First-principles data

| formula | space group | method | result |
|---|---|---|---|
| Zr2FeGa8 | P4/mmm | r2SCAN meta-GGA | electrons per atom (filled shells, Ga 4p) 2.0; band centre from the Fermi level (filled shells, Ga 4p) -4.16 eV |
| KZnMnCl5 | C2/c | r2SCAN+U+rVV10 | electrons per atom (filled shells, K 3p) 6.0; band centre from the valence band top (filled shells, K 3p) -11.81 eV; electrons per atom (filled shells, Zn 3d) 10; band centre from the valence band top (filled shells, Zn 3d) -5.61 eV; electrons per atom (filled shells, Mn 3d) 5.2; band centre from the valence band top (filled shells, Mn 3d) -2.64 eV |
| Sc4MgC2Sb | P-6m2 | r2SCAN meta-GGA | electrons per atom (filled shells, Sc 3d) 1.8; electrons per atom (filled shells, C 2p) 3.5; band centre from the Fermi level (filled shells, C 2p) -2.30 eV; electrons per atom (filled shells, Sb 5s) 1.7; band centre from the Fermi level (filled shells, Sb 5s) -9.71 eV; electrons per atom (filled shells, Sb 5p) 3.6 |
| CrNb2Se6 | P-1 | r2SCAN+rVV10 | electrons per atom (filled shells, Cr 3d) 4.8; band centre from the Fermi level (filled shells, Cr 3d) -2.48 eV; electrons per atom (filled shells, Nb 4d) 4.0; electrons per atom (filled shells, Se 4p) 4.4; band centre from the Fermi level (filled shells, Se 4p) -3.23 eV |
| La5Mg8Sn8 | C2/m | r2SCAN meta-GGA | electrons per atom (filled shells, La 5d) 2.2; band centre from the Fermi level (filled shells, La 5d) -2.40 eV; electrons per atom (filled shells, La 4f) 0.2; band centre from the Fermi level (filled shells, La 4f) -1.55 eV; electrons per atom (filled shells, Sn 5s) 1.5; band centre from the Fermi level (filled shells, Sn 5s) -7.77 eV |
| TiPdPtIn | F-43m | r2SCAN meta-GGA | electrons per atom (filled shells, Ti 3d) 2.7; band centre from the Fermi level (filled shells, Ti 3d) -2.39 eV; electrons per atom (filled shells, Pd 4d) 9.3; band centre from the Fermi level (filled shells, Pd 4d) -3.49 eV; electrons per atom (filled shells, Pt 5d) 9.0; band centre from the Fermi level (filled shells, Pt 5d) -3.85 eV |
| Sr6InRu2O12 | C2/m | r2SCAN meta-GGA | electrons per atom (filled shells, In 5s) 0.5; band centre from the Fermi level (filled shells, In 5s) -7.21 eV; electrons per atom (filled shells, In 5p) 0.7; band centre from the Fermi level (filled shells, In 5p) -5.08 eV; electrons per atom (filled shells, Ru 4d) 5.7; band centre from the Fermi level (filled shells, Ru 4d) -4.84 eV |
| C16H12Cl3FeN2O2 | P-1 | r2SCAN+rVV10 | electrons per atom (filled shells, C 2p) 2.7; band centre from the valence band top (filled shells, C 2p) -5.41 eV; electrons per atom (filled shells, O 2p) 4.8; band centre from the valence band top (filled shells, O 2p) -4.30 eV; electrons per atom (filled shells, Cl 3p) 5.3; band centre from the valence band top (filled shells, Cl 3p) -2.89 eV |
| Ba2CeNiO5 | Cmc21 | r2SCAN+U | electrons per atom (filled shells, Ba 5p) 5.9; band centre from the valence band top (filled shells, Ba 5p) -11.16 eV; electrons per atom (filled shells, Ce 5d) 1.6; band centre from the valence band top (filled shells, Ce 5d) -3.01 eV; electrons per atom (filled shells, Ce 4f) 0.9; band centre from the valence band top (filled shells, Ce 4f) -1.62 eV |
| NaLiBa2H6 | Fm-3m | r2SCAN meta-GGA | electrons per atom (filled shells, Ba 5p) 6.0; band centre from the valence band top (filled shells, Ba 5p) -12.29 eV; electrons per atom (filled shells, H 1s) 1.6; band centre from the valence band top (filled shells, H 1s) -1.61 eV |
| TlGaPaCl6 | P-31c | r2SCAN+rVV10 | electrons per atom (filled shells, Pa 6d) 2.1; electrons per atom (filled shells, Pa 5f) 1.8; band centre from the valence band top (filled shells, Pa 5f) -1.54 eV; electrons per atom (filled shells, Cl 3p) 5.3; band centre from the valence band top (filled shells, Cl 3p) -4.15 eV |
| Bi2Cu2ScO4S2 | I4/mmm | r2SCAN+rVV10 | electrons per atom (filled shells, Sc 3d) 1.1; band centre from the Fermi level (filled shells, Sc 3d) -3.87 eV; electrons per atom (filled shells, O 2p) 5.0; band centre from the Fermi level (filled shells, O 2p) -3.59 eV; electrons per atom (filled shells, S 3p) 4.9; band centre from the Fermi level (filled shells, S 3p) -3.58 eV |
| Pd3CdH | Pm-3m | r2SCAN meta-GGA | electrons per atom (filled shells, Pd 4d) 9.5; band centre from the Fermi level (filled shells, Pd 4d) -2.37 eV; electrons per atom (filled shells, Cd 4d) 10; band centre from the Fermi level (filled shells, Cd 4d) -8.56 eV; electrons per atom (filled shells, H 1s) 1.1; band centre from the Fermi level (filled shells, H 1s) -7.07 eV |
| Au5InGa | P4/mmm | r2SCAN meta-GGA | electrons per atom (filled shells, Au 5d) 9.7; band centre from the Fermi level (filled shells, Au 5d) -4.65 eV; electrons per atom (filled shells, In 5s) 1.3; band centre from the Fermi level (filled shells, In 5s) -6.16 eV; electrons per atom (filled shells, In 5p) 2.3; band centre from the Fermi level (filled shells, In 5p) -4.25 eV |
| Hf2CN | R-3m | r2SCAN meta-GGA | electrons per atom (filled shells, Hf 5d) 2.5; band centre from the Fermi level (filled shells, Hf 5d) -4.47 eV; electrons per atom (filled shells, C 2p) 3.4; band centre from the Fermi level (filled shells, C 2p) -3.84 eV; electrons per atom (filled shells, N 2p) 4.2; band centre from the Fermi level (filled shells, N 2p) -5.27 eV |
| Hg3VO2F6 | C2/m | r2SCAN+U+rVV10 | electrons per atom (filled shells, F 2p) 5.6; band centre from the valence band top (filled shells, F 2p) -4.15 eV |
| Y3VPd12 | P4/mmm | r2SCAN meta-GGA | electrons per atom (filled shells, Y 4d) 2.0; band centre from the Fermi level (filled shells, Y 4d) -2.86 eV; electrons per atom (filled shells, V 3d) 3.6; band centre from the Fermi level (filled shells, V 3d) -2.03 eV; electrons per atom (filled shells, Pd 4d) 9.3; band centre from the Fermi level (filled shells, Pd 4d) -2.75 eV |
| K3La2AcS6 | C2/m | r2SCAN+rVV10 | electrons per atom (filled shells, K 3p) 6.0; band centre from the valence band top (filled shells, K 3p) -12.34 eV; electrons per atom (filled shells, La 5d) 1.7; electrons per atom (filled shells, La 4f) 0.2; band centre from the valence band top (filled shells, La 4f) -0.48 eV; electrons per atom (filled shells, Ac 6d) 1.8 |
| Li2LaAlH8 | P-1 | r2SCAN meta-GGA | electrons per atom (filled shells, La 5d) 1.9; band centre from the valence band top (filled shells, La 5d) -2.69 eV; electrons per atom (filled shells, La 4f) 0.2; band centre from the valence band top (filled shells, La 4f) -1.37 eV; electrons per atom (filled shells, Al 3p) 2.1; band centre from the valence band top (filled shells, Al 3p) -3.86 eV |
| Na3Ba2PaS6 | C2/m | r2SCAN+rVV10 | electrons per atom (filled shells, Ba 5p) 6.0; band centre from the valence band top (filled shells, Ba 5p) -11.52 eV; electrons per atom (filled shells, Pa 6d) 2.8; electrons per atom (filled shells, Pa 5f) 1.7; band centre from the valence band top (filled shells, Pa 5f) -0.76 eV; electrons per atom (filled shells, S 3p) 5.0 |
| Rb6AuCl4 | Cmcm | r2SCAN+rVV10 | electrons per atom (filled shells, Rb 4p) 6.0; band centre from the Fermi level (filled shells, Rb 4p) -13.37 eV; electrons per atom (filled shells, Au 5d) 9.9; band centre from the Fermi level (filled shells, Au 5d) -4.31 eV; electrons per atom (filled shells, Cl 3p) 5.8; band centre from the Fermi level (filled shells, Cl 3p) -5.46 eV |
| Li3TlZn4F12 | Im-3 | r2SCAN meta-GGA | electrons per atom (filled shells, Tl 6s) 1.9; band centre from the valence band top (filled shells, Tl 6s) -1.85 eV; electrons per atom (filled shells, Tl 6p) 0.5; band centre from the valence band top (filled shells, Tl 6p) -4.04 eV; electrons per atom (filled shells, Zn 3d) 10; band centre from the valence band top (filled shells, Zn 3d) -4.04 eV |
| Ba2AuIn4Ga3 | P-4m2 | r2SCAN meta-GGA | electrons per atom (filled shells, Ba 5p) 5.9; band centre from the Fermi level (filled shells, Ba 5p) -13.86 eV; electrons per atom (filled shells, Au 5d) 9.7; band centre from the Fermi level (filled shells, Au 5d) -4.57 eV; electrons per atom (filled shells, In 5s) 1.2; band centre from the Fermi level (filled shells, In 5s) -5.67 eV |
| Y2MgAg4Al3 | P-4m2 | r2SCAN meta-GGA | electrons per atom (filled shells, Y 4d) 2.1; band centre from the Fermi level (filled shells, Y 4d) -1.82 eV; electrons per atom (filled shells, Ag 4d) 9.7; band centre from the Fermi level (filled shells, Ag 4d) -5.55 eV; electrons per atom (filled shells, Al 3p) 2.7; band centre from the Fermi level (filled shells, Al 3p) -2.47 eV |